With HSE06, we obtain for a Ga dangling bond (backed by two As and one O) with added F near the interface of Al2O3 on cation-terminated In0.5Ga0.5As(001) (depth 0.3 Å in In0.5Ga0.5As from interface 2, between its lower cation-terminated (001) face and Al2O3) (remark: one site in one model; shallow levels aren't counted; a lower structure may be missing; the passivant also bonds to other atoms) a charge state stable throughout the band gap of In0.5Ga0.5As of 0.00 e.